barium rhenium fluoride (BaReF6) (space group R-3m), (11-20) facet, thickness t = 11.2 Å by HSE06 hybrid DFT => net spin moment 0.38 μB per atom
TiGeO4 (space group Pmc2_1), neutral vacancy on the Ti sublattice (V_Ti), supercell of 24 atoms by r2SCAN meta-GGA => total magnetization of the cell 2 μ_B, largest on-site spin moment 0.736 μ_B
calcium zirconium manganese silicide (CaZrMn4Si4) (space group P4/mmm) by GGA-PBEsol => density of states within about 0.4 eV of the Fermi energy 0.601 states/eV per atom, largest on-site spin moment 1.883 μ_B
GaAl2N2P (space group P1), Ge substituting for Al (Ge_Al) (site 3 of 4), on 1 of 8 sublattice sites by WC (remark: doubtful: it includes the strain energy of another functional's geometry) => substitutional energy 3.00 eV
BiSb3As4Se4 (space group Cm) by DFT-LDA (remark: doubtful: it includes the strain energy of another functional's geometry) => energy of mixing ΔE_mix (reference states: BiAsSe and SbAsSe, both in space group C2/m) 2.301 meV per atom
La-Y-In compound LaYIn6 (space group P-6m2), neutral vacancy on the In sublattice (V_In) (site 1 of 2), vs. pure elements, 24 atoms/cell by HSE06 hybrid DFT (remark: doubtful: it includes the strain energy of another functional's geometry) => defect formation energy 1.23 eV
Sc2ZrGa2 (space group P4/mbm), (101) surface, 12.3 Å film by GGA-PBEsol (remark: doubtful: the cells may differ in a second way, such as a distortion that only some of them made, so their differences needn't come from the stated change) => density of states within about 0.2 eV of the Fermi energy 1.078 states/eV per atom
Sr-Al compound SrAl (space group R-3m), (11-20) facet, thickness t = 6.7 Å by DFT-LDA (remark: doubtful: it includes the strain energy of another functional's geometry) => surface formation energy 0.71 J/m²
Ag4Cu (space group C2/c), (001) surface, 6.9 Å film by GGA-PBEsol => computed E_gap 0.00 eV
(010) Cs2PbSbH surface (space group P2_1/m), thickness t = 11.6 Å by HISS => E_vac − E_CBM 2.72 eV
Hf2TiNi4Si4 (space group Immm), Co substituting for Ni, 1 in 12 by optB88-vdW => density of states within about 0.4 eV of the Fermi energy 0.439 states/eV per atom
Pd5AuAl6 (space group P2/m), Ag substituting for Pd (site 2 of 3), 1 in 20 by OFR2 (remark: doubtful: it includes the strain energy of another functional's geometry) => substitutional energy 1.63 eV
YPd4Au3 (space group Pmma), Cd substituting for Pd (site 1 of 2), 1 in 16 by r2SCAN meta-GGA => density of states within about 0.4 eV of the Fermi energy 0.312 states/eV per atom
cobalt gallium germanide (CoGaGe) (space group F-43m), (110) facet, thickness t = 11.8 Å by DFT-LDA (remark: doubtful: it includes the strain energy of another functional's geometry) => surface formation energy 1.45 J/m²
MgLa2 (space group Cmcm) by r2SCAN+SOC => density of states within about 0.2 eV of the Fermi energy 1.158 states/eV per atom
niobium tungsten selenide (NbW2Se6) (space group Cm) by r2SCAN+D3(BJ) => mean atomic volume 20.9 Å^3/atom
zirconium ruthenium nickel silicide (Zr2Ru3NiSi3) (space group Amm2) by PET-OMat-S (machine-learned potential) => mean atomic volume 15.0 Å^3/atom
magnesium actinium oxide (MgAc2O4) (space group I4/mmm), (100) facet, thickness t = 3.9 Å by GGA-PBEsol => surface formation energy 0.88 J/m²
francium thallium chloride (FrTl2Cl3) (space group I4/mmm), (100) facet, thickness t = 7.0 Å by HSE06 hybrid DFT => computed E_g^dir 3.687 eV
tantalum gallium carbide (Ta5Ga2C3) (space group R-3m) by SevenNet-l3i5 (machine-learned potential) => heat of formation -0.59 eV/atom
Hf3ZrC2Sn2 (space group P3m1), neutral C vacancy (next to 3 Hf and 3 Zr), 32-atom cell, from the pure elements by GGA-PBEsol => defect formation energy 3.17 eV
calcium yttrium selenide (CaY2Se4) (space group Imma) by PET-OMAD-S (machine-learned potential) => B_0 42 GPa
tin germanide (Sn7Ge9) (space group Cm), neutral vacancy on the Sn sublattice (V_Sn) (site 4 of 7), 48-atom simulation cell, Sn-rich chemical potentials by vdW-DF3-opt1 (remark: doubtful: it includes the strain energy of another functional's geometry) => defect formation energy 1.84 eV
Bi2Sb4Te9 (space group P3m1), Pb substituting for Sb (Pb_Sb) (site 2 of 4), on 1 of 12 sublattice sites by optB86b-vdW (remark: doubtful: it includes the strain energy of another functional's geometry) => substitutional energy -0.17 eV